First-principles data

* β-Si3N4(10-10) with surface group densities of 4.5 nm⁻² for NH2 and 4.5 nm⁻² for NH, etch step (*N)SiF3 + HF(g) → *NH + SiF4(g) (HF breaking the last Si-N back bond; once the site has reacted with 2 HF; the site also has a dative bond to *NH2), supercell cross-section 1.32 nm²: r2SCAN+rVV10 zero-point energy correction to the barrier relative to the adsorbed reactant -0.04 eV, ZPE correction to the transition-state energy relative to the separated reactants 0.03 eV, ZPE correction to E_ads (before reaction) 0.07 eV, ZPE(separated products) − ZPE(separated reactants) 0.04 eV
* clean InAs(110) surface, reaction Te(C2H5)2(g) → TeC2H5* + C2H5* (dissociative adsorption; TeC2H5 goes to the In atom and C2H5 to the As atom) at two bonded surface atoms (bare In and bare As), periodic surface cell, 1.57 nm²: r2SCAN+rVV10 ZPE correction to the activation barrier, relative to the adsorbed state -0.06 eV, zero-point energy correction to the transition-state energy relative to the separated reactants -0.05 eV, ΔZPE_ads before reaction 0.01 eV, change in the product's energy relative to the separated reactants on including ZPE 0.01 eV
* amorphous SiO2 with 4.1 OH per nm², reaction O-H* + O-B(NMe2)2* → (O)2B(NMe2)* + HNMe2 (later ligand exchange; following O-H* + B(NMe2)3 → O-B(NMe2)2* + HNMe2; the grafted B is bonded to one O of the surface), 1.45 nm² cell: r2SCAN+rVV10 (remark: one patch of a glass that a learned potential made) zero-point vibrational energy correction to the activation barrier 0.03 eV, ΔZPE of the reaction to the separated products -0.03 eV
* otherwise H-covered Ge(001) with a (2×1) reconstruction, reaction SiH2Br2(g) → SiH2Br* + Br* (dissociative adsorption) at the two atoms of one dimer (bare Ge and bare Ge), periodic surface cell, 2.56 nm²: r2SCAN+rVV10 ZPE correction to the activation barrier, relative to the adsorbed state -0.01 eV, zero-point energy correction to the transition-state energy relative to the separated reactants 0.00 eV, ΔZPE_ads before reaction 0.01 eV, change in the product's energy relative to the separated reactants on including ZPE 0.01 eV
* bare Si(111)-(2×2) surface with adatoms, reaction PCl3(g) → PCl2* + Cl* (dissociative adsorption; PCl2 goes to the Si adatom and Cl to the Si rest atom) at an adatom and the nearest rest atom (bare Si and bare Si), periodic surface cell, 1.54 nm²: r2SCAN+rVV10 ZPE correction to the activation barrier, relative to the adsorbed state 0.02 eV, zero-point energy correction to the transition-state energy relative to the separated reactants 0.03 eV, ΔZPE_ads before reaction 0.01 eV, change in the product's energy relative to the separated reactants on including ZPE 0.05 eV
* bare Ni(111), reaction SiMe3(NMe2) → SiMe3* + NMe2* (dissociative adsorption), 0.83 nm² cell: r2SCAN+rVV10 (remark: other bonds change too; the saddle covers only part of the step; the saddle may be that of another motion) ZPE correction to the activation barrier, relative to the adsorbed state -0.04 eV, zero-point energy correction to the transition-state energy relative to the separated reactants -0.06 eV
* hydroxylated α-Al2O3(0001), with 15.3 bridging OH per nm², reaction O-H* + Ga2Cl6 → O-Ga2Cl5* + HCl (first ligand exchange), 1.37 nm² cell: r2SCAN+rVV10 ZPE correction to the activation barrier, relative to the adsorbed state -0.16 eV, zero-point energy correction to the transition-state energy relative to the separated reactants -0.14 eV